{"formula": "Sn2Ti2TaSe10", "sg": "C2/m", "xc": "HSE06+D3(BJ)", "remark": "doubtful: it includes the strain energy of another functional's geometry", "ΔHf [eV per atom]": -0.80}